First-principles data

According to r²SCAN+rVV10, LuHCl$_2$ (P6$_3$/mmc, #194) has a centroid of the occupied Cl 3p PDOS (E$_{VBM}$ = 0) of -2.71 eV.
According to r²SCAN+rVV10, calcium superoxide (P2/m, #10) has a stiffness coefficient c$_{44}$ of 2.7 GPa, a stiffness coefficient c$_{55}$ of 11.7 GPa, a stiffness coefficient c$_{66}$ of 48.3 GPa, a stiffness coefficient c$_{15}$ of 1.8 GPa, a stiffness coefficient c$_{25}$ of -0.1 GPa and a stiffness coefficient c$_{35}$ of -3.9 GPa.
At the r2SCAN meta-GGA level, Sc11Co4Al9 (Cmmm) shows a maximum local spin magnetic moment μ$_{spin}$ within a sphere of 0.86 Bohr magnetons and an energy difference E$_{non}$-AM − E$_{AM}$ between the most stable non-altermagnetic and altermagnetic orders of -6.6 meV per magnetic atom.
According to r2SCAN meta-GGA, TiFe6Al (P4/mmm) has a mean atomic volume of 12.4 Å3/atom.
At the r2SCAN meta-GGA level, Cs$_2$RbBiF$_6$ (Fm$\bar{3}$m, #225) shows a compression modulus of 29 GPa.
At the r²SCAN+rVV10 level, Sn$_3$Te (P4/mmm, #123) shows a main component V$_{zz}$ of the EFG tensor at Te of -3.10 ×10²¹ V/m² and a quadrupole asymmetry parameter for tellurium of 0.00.
According to r2SCAN meta-GGA, Ca$_3$Pd$_3$Ge$_2$ (Pnma, #62) has a Pd–Ge nearest-neighbor distance of 2.47 Å and a Ca–Pd nearest-neighbor distance of 2.94 Å.
According to r2SCAN meta-GGA, Ba$_2$PdCmO$_6$ (Fm$\bar{3}$m, #225) has an absorptive part of the interband relative permittivity at 0.5 eV of 22, an absorptive part of the interband relative permittivity at 0.75 eV of 9.1, an absorptive part of the interband relative permittivity at 1 eV of 3.7, an absorptive part of the interband relative permittivity at 1.25 eV of 1.9, an absorptive part of the interband relative permittivity at 1.5 eV of 2.9 and an absorptive part of the interband relative permittivity at 2 eV of 1.9.
According to r²SCAN+U, Cr-jarosite KCr$_3$(SO$_4$)$_2$(OH)$_6$ has an electron effective mass in the ab plane of 2.2 m_0 and a m$_e$* along c of 4.7 m_0.
According to r²SCAN+rVV10, GaBi (Fm-3m) has a number of 4s electrons per gallium atom in filled states of 1.4, an E$_F$-referenced center of mass of the occupied Ga 4s partial DOS of -5.66 eV, a number of 4p electrons per gallium atom in filled states of 1.9, a number of 6s electrons per bismuth atom in filled states of 1.7, an E$_F$-referenced center of mass of the occupied Bi 6s partial DOS of -10.79 eV and a number of 6p electrons per bismuth atom in filled states of 3.0.
According to r²SCAN+rVV10, C$_6$H$_{16}$Br$_4$N$_2$Pb (P2$_1$/c, #14) has a stiffness coefficient c$_{46}$ of -1.2 GPa.
At the r2SCAN meta-GGA level, MoFe2Rh5 (I4/mmm) shows a net spin moment of 0.00 μB per atom.
According to HSE06 hybrid DFT, AgMn$_2$Se$_4$ (P2/m, #10) has a computed band gap of 0.00 eV.
At the r2SCAN meta-GGA level, YAu (Cmcm, #63) shows a 4d-projected local density of states at the Fermi level per eV per yttrium atom of 0.98 and a 5d-projected local density of states at the Fermi level per eV per gold atom of 0.042.
At the r²SCAN+rVV10 level, CsCuHg$_2$Cl$_8$ (P$\bar{1}$, #2) shows a magnitude of the Cu quadrupole coupling constant of 79.3 MHz and a position of the highest-frequency peak in the copper NQR spectrum of 39.6 MHz.
According to r2SCAN meta-GGA, TaBe$_3$ (R$\bar{3}$m, #166) has an unscreened intraband plasma energy of 3.58 eV, a minimum principal-axis bare plasma energy ħω_p,min of 3.26 eV, a lowest plasmon energy of 20.96 eV, a −ε$_1$/ε$_2$ at 633 nm of 0.01, an absorptance averaged over the solar spectrum in the opaque limit of 44 % and a luminous transmittance of a 10 nm thick film of 25 %.
According to r²SCAN+rVV10, Cs$_2$PbBr$_2$Cl$_4$ (I4/mmm, #139) has a Pb–Cl nearest-neighbor distance of 2.56 Å, a Pb–Br nearest-neighbor distance of 2.67 Å and a Cs–Cl nearest-neighbor distance of 3.70 Å.
At the r2SCAN meta-GGA level, HfZrCuSi$_4$ (Cmcm, #63) shows an E$_f$ of -0.56 eV per atom.
According to HSE06 hybrid DFT, PtSe (P4$_2$/mmc, #131) has a computed E$_g$^dir of 1.26 eV, a bandgap calculated with spin–orbit coupling (SOC) of 1.07 eV and a computed lowest direct bandgap including spin-orbit interaction of 1.19 eV.
According to r²SCAN+U, Sr$_2$CrMoO$_6$ (P2$_1$/c, #14) has a Mo–O nearest-neighbor distance of 1.92 Å, a Cr–O nearest-neighbor distance of 1.95 Å and a Sr–O nearest-neighbor distance of 2.59 Å.
According to r2SCAN meta-GGA, Zr2PdPtCu2Al2 (P-4m2) has a L* of 72, a redness (a*) of 1, a yellowness (b*) of 2 and a CIELAB chroma C* of 2.
At the r²SCAN+U level, Ca3Fe7Si6O24 (P1) shows a hole effective mass along [111] of 12 m_0.
According to HSE06 hybrid DFT, cobalt(III) phosphate (I$\bar{4}$, #82) has a computed band gap of 3.06 eV.
According to r2SCAN meta-GGA, Ta$_5$Nb$_4$In$_2$ (C2/m, #12) has a ratio of absorption cross-section to particle volume for a small sphere suspended in water at wavelengths of 400 to 700 nm of 14 μm²/μm³ and a ratio of absorption cross-section to particle volume for a small sphere suspended in water at wavelengths of 700 to 1350 nm of 4.6 μm²/μm³.
According to r²SCAN+rVV10, Rb$_3$Y$_3$NbS$_8$ (R$\bar{3}$m, #166) has a hole effective mass in the ab plane of 4.1 m_0 and a m$_h$* (∥ c) of 21 m_0.
According to r²SCAN+rVV10 shifted to the HSE06 gap, Sr$_2$CaSnS$_4$ (P2/m, #10) has a computed blueshift of the absorption onset from the bandgap of 0.31 eV, an absorption threshold for vertical transitions at α = 10 μm⁻¹ of 3.37 eV, a 589 nm absorption coefficient due to k-conserving transitions of 0.00 per μm and an ideal solar cell efficiency for a 0.5 μm thick absorber with direct absorption only of 6.9 %.
According to r2SCAN meta-GGA, Ba$_2$Pt$_3$AuSn$_4$ (P$\bar{4}$m2, #115) has an absorptive part of the interband relative permittivity at 3 eV of 5.8 and an absorptive part of the interband relative permittivity at 5 eV of 7.2.
At the r2SCAN meta-GGA level, YCu6Au6 (Immm) shows a 4d-projected local density of states at the Fermi level per eV per yttrium atom of 0.58, a 3d-projected local density of states at the Fermi level per eV per copper atom of 0.12 and a 5d-projected local density of states at the Fermi level per eV per gold atom of 0.076.
According to r2SCAN meta-GGA, NbNiSi (Pnma, #62) has an average Bader volume per Nb atom of 13.7 Å³, an average Bader volume per Ni atom of 12.5 Å³ and an average Bader volume per Si atom of 14.0 Å³.
According to r2SCAN meta-GGA, YAuAl (Pnma, #62) has a L* of 77, a redness (a*) of 3, a yellowness (b*) of 7 and a CIELAB chroma C* of 7.
According to r²SCAN+rVV10, GeTaTe$_4$ (Cmc2$_1$, #36) has a number of 4s electrons per germanium atom in filled states of 1.6, an E$_F$-referenced center of mass of the occupied Ge 4s partial DOS of -8.72 eV, a number of 4p electrons per germanium atom in filled states of 2.5, a number of 5d electrons per tantalum atom in filled states of 4.0, an E$_F$-referenced center of mass of the occupied Ta 5d partial DOS of -3.06 eV and a number of 5s electrons per tellurium atom in filled states of 1.8.
At the r2SCAN meta-GGA level, Mn$_2$Fe$_4$Ge$_2$C (Fmmm, #69) shows an average Bader volume per Mn atom of 10.6 Å³, an average Bader volume per Fe atom of 11.2 Å³, an average Bader volume per Ge atom of 16.8 Å³ and an average Bader volume per C atom of 9.2 Å³.